First-principles data

Crystal, Case, Theory, Remark, Arrhenius activation energy for desorption of the gaseous product at 250 °C [eV], log10[k_des(product) (s⁻¹)] at 250 °C
a-SiO2 slab with 4.1 surface OH per nm², "reaction Mo(CO)6 → Mo(CO)5* + CO at a full inhibitor layer of 1,3-dimethylimidazol-2-ylidene (bound by IMe + H* → C5H9N2*; 0.7 per nm²), 10 Pa gas pressure, 1.45 nm² cell", transition-state theory on HSE06-D3(BJ)//r2SCAN+rVV10, not checked against measurements; one patch of a glass that a learned potential made; the slab has a lower form; with estimated vibrations, 0.14, 12.1